compound	space group	system	method	remark	result	experiment
tetragonal rutile stannic oxide	-	-	r2SCAN+U	-	ΔEf -1.97 eV per atom	formation enthalpy = -580.7 kJ/mol, or -2.006 eV/atom (tetragonal, 298 K)
LaZrIr(001) surface	P4/nmm	-	r²SCAN	-	DFT-r2SCAN adsorption energy of atomic oxygen -2.20 eV; DFT-r2SCAN adsorption energy of atomic nitrogen -1.81 eV; r²SCAN adsorption energy difference ΔE_N* − ΔE_O* 0.391 eV	-
Ga4SnSb2Se	I-42m	-	HSE06+D3	-	ΔEf -0.21 eV per atom	-
Ca2In(210) surface	Pnma	-	r²SCAN	on (210), with the saddle 1.06 eV below the gas	energy barrier for dissociating gaseous H2O on the surface (r²SCAN) 0.00 eV	-
Pt6AlSn	P4/mmm	(113) surface	r²SCAN	-	electron work function 5.01 eV	-
manganese distannide	I4/mcm	-	r²SCAN	-	shear modulus 42 GPa; modulus of elasticity 101 GPa	-
Ti3Ta2MoB4	Amm2	(011) surface	r²SCAN	-	E_surf 3.11 J/m2	-
TlCuTe	P-6m2	-	r2SCAN+rVV10	-	atomic volume 27.3 Å³ per atom	-